formula & space group & method & result \\
\hline
CeNiSn & P6_3/mmc & r²SCAN & mean Bader charge (Ce) 1.44 e; mean Bader charge (Ni) -0.69 e; mean Bader charge (Sn) -0.75 e \\
cerium niobate (CeNbO4) & C2/c & r2SCAN+U & effective density of valence states at 300 K 7.5e+20 per cm³; distance to the next valence band of its spin 0.00 eV; distance to the valence top of the other spin 2.91 eV \\
MoRu6Al5 & Immm & r²SCAN & states at the Fermi level per eV per atom of its element (Mo 4d) 0.19; states at the Fermi level per eV per atom of its element (Ru 4d) 0.61; states at the Fermi level per eV per atom of its element (Al 3p) 0.093 \\
Sr3Pt4Sb4 & Immm & r2SCAN+rVV10 & reflectance (450 nm) 40 %; reflectance (550 nm) 47 %; reflectance (633 nm) 53 %; reflectance (650 nm) 54 % \\
PtSn3S8 & R-3m & r2SCAN+rVV10 & shear modulus 23.8 GPa; Young's modulus 58.9 GPa; Poisson ratio 0.24; density 4.97 g/cm³; hydrostatic bulk modulus 25.6 GPa; universal anisotropy index 6.7 \\
Ba3SrO4 & Pm-3m & r²SCAN & bulk over shear modulus 1.93; longitudinal sound speed 4.83 km/s; transverse sound speed 2.67 km/s; mean sound speed 2.98 km/s; Debye temperature 325 K; minimum lattice thermal conductivity 0.76 W/(m K) \\
Sc5ZrRu6 & Immm & r²SCAN & states at the Fermi level per eV per atom of its element (Sc 3d) 0.40; states at the Fermi level per eV per atom of its element (Zr 4d) 0.44; states at the Fermi level per eV per atom of its element (Ru 4d) 0.51 \\
ScZr5Ru4 & P4/mmm & r²SCAN & volume 18.6 Å³ per atom \\
C9H14F6N3P & P-1 & r2SCAN+rVV10 & electrons per atom (filled shells, N 2p) 3.2; band centre from the valence band top (filled shells, N 2p) -4.31 eV; electrons per atom (filled shells, F 2p) 5.6; band centre from the valence band top (filled shells, F 2p) -4.48 eV \\
LiSr4Mo3O12 & Im-3m & r2SCAN+U & magnetisation 0.14 T \\
La2Ni4RhSb3 & P-4m2 & r²SCAN & states at the Fermi level 0.93 per eV per atom \\
DyFe4Ge2 & P4_2/mnm & r²SCAN & states at the Fermi level per eV per atom of its element (Dy 5d) 0.36; states at the Fermi level per eV per atom of its element (Fe 3d) 0.56; states at the Fermi level per eV per atom of its element (Ge 4s) 0.021; states at the Fermi level per eV per atom of its element (Ge 4p) 0.32 \\